First-principles data

Within r²SCAN, YGeS in P4/nmm is found to have a reflectance at 450 nm of 31 %, a reflectance at 550 nm of 50 %, a reflectance at 633 nm of 58 % and a reflectance at 650 nm of 58 %.